Simulation summary

Within vdW-DF-cx, Ba2Mn2Ni2SbAs3 (C2) is found to have a density of states N(E) averaged over approximately EF ± 0.4 eV of 0.712 states/eV per atom, a DOS spin polarization near EF of 19.73 % and a maximum atom-resolved spin moment of 2.958 Bohr magnetons.
Bi4SSe5 (#12) was studied in GGA-PBEsol, where its heat of formation equals -0.30 eV per atom.
Within PET-OMAD-S (machine-learned potential), Nb2GaSb3 (#115) is found to have a heat of formation of -0.33 eV per atom.
Within WC, Sc2RuAl (Fm-3m) is found to have a heat of formation of -0.52 eV per atom.